First-principles data

HSE06 gives a substitutional Ir impurity at the Pb site (Ir_Pb) in tetragonal PTO (sublattice concentration 1/8) a calculated E_LUMO − E_HOMO of 1.738 eV, a net spin magnetization integrated over the cell of 1 Bohr magnetons and a largest on-site spin moment of 0.809 Bohr magnetons. r2SCAN gives a substitutional Cl impurity at the Te site (Cl_Te) in tetragonal ordered HgSe0.5Te0.5 (P-4m2) (25% Cl doping) a calculated E_LUMO − E_HOMO of 0.000 eV. LDA predicts that Mn substituting for Cu in delafossite YCuO2 (R-3m) (1 in 7) has a calculated E_LUMO − E_HOMO of 0.516 eV. HSE06 gives a neutral Hf vacancy (V_Hf) (8-fold site) in a sheet of Hf3Se2 (supercell of 20 atoms) a calculated E_LUMO − E_HOMO of 0.000 eV. MS0 predicts that a neutral Ga vacancy (site 1 of 2) in InGaN2 (Pc) (32-atom cell) has a calculated E_LUMO − E_HOMO of 0.000 eV. HISS predicts that tetragonal Li4NpO5 (I4/m) has a calculated E_LUMO − E_HOMO of 4.739 eV and a largest on-site spin moment of 0.992 Bohr magnetons. HSE06+D3(BJ) predicts that monoclinic Bi8Se5Cl (Cm) (pair in the close arrangement) has a calculated E_LUMO − E_HOMO of 0.000 eV. HSE06 gives a substitutional vanadium impurity at the Ge site in tetragonal germania (I4/m) (12.5% V doping) a calculated E_LUMO − E_HOMO of 3.081 eV, a net spin magnetization integrated over the cell of 1 Bohr magnetons and a largest on-site spin moment of 0.847 Bohr magnetons.